First-principles data

CoNiAl2 (P4/mmm) was studied in GGA-PBEsol, where its theoretical density equals 6.182 g cm⁻³, its mean NN distance equals 2.464 angstrom, its mean Ni–neighbor distance (8 nearest neighbors) equals 2.464 angstrom and its mean Co–neighbor distance (8 nearest neighbors) equals 2.464 angstrom.
Within GGA-PBEsol, NaCl-type magnesium selenide is found to have a lattice parameter a of 5.448 angstrom, a theoretical density of 4.243 g cm⁻³ and a mean NN distance of 2.724 angstrom. Experimentally, it has a = 5.451 Å (NaCl type) and a density of 4.2 g/cm³ (rock salt).
magnesium orthosilicate (Mg2SiO4) (Fd-3m) was studied in WC, where its effective mass of electrons equals 0.38 m_0.
Within PET-OMAD-S (machine-learned potential), CaPbTe2 (P4/mmm) is found to have a bulk modulus K of 41 GPa.
Mo3NbN4 (P4/mmm) was studied in GGA-PBEsol, where its calculated band-gap energy equals 0.00 eV.
antifluorite sodium telluride (at 6 GPa) was studied in GGA-PBEsol, where its minimum optical phonon frequency ω_min at the Γ point (imaginary modes negative) equals 195.4 cm⁻¹, its mean κ_lat (T = 300 K) equals 7.583 W/m·K and its mean phonon thermal conductivity κph at 300 K, excluding phonon-isotope scattering equals 7.761 W/m·K.
lithium hexafluorophosphate (LiPF6) (R-3) was studied in PET-OMAD-S (machine-learned potential), where its G_Hill equals 16.93 GPa, its Young's modulus (Voigt–Reuss–Hill average) equals 38.59 GPa, its elastic stiffness coefficient c11 equals 34.52 GPa, its elastic stiffness coefficient c12 equals -1.02 GPa, its elastic stiffness coefficient c13 equals 13.01 GPa and its elastic stiffness coefficient c33 equals 54.37 GPa.
2H-SiC (P63mc) (started as wurtzite) was studied in GGA-PBEsol, where its theoretical density equals 3.214 g cm⁻³, its mean NN distance equals 1.884 angstrom, its lattice parameter a equals 3.078 angstrom, its cell parameter along the c axis equals 5.051 angstrom and its closest interatomic contact involving silicon equals 1.884 angstrom. In experiments on SiC (P63mc), the density is 3.2 g/cm³ (2H wurtzite, single crystal, X-ray density, X-ray diffraction) and a = 3.08, c = 5.05 Å (2H (wurtzite)).